crystal, system, theory, remark, IIR per cell (E ⊥ surface) [km/mol]
alpha-cristobalite SiO2 (101) surface carrying 4.9 × 10¹⁴ single silanols/cm², "band of the skeletal bend at N bonded to two C and Hf (mixed with the Hf-N stretch of N bonded to two C and Hf; the higher in wavenumber of 2 such; one mode per cell) at the reacting site after the step O-H* + Hf(NEtMe)4 → O-Hf(NEtMe)3* + HNEtMe, 1.6 nm² supercell", rev-vdW-DF2, not checked against measurements; the product may have lower forms, 0.2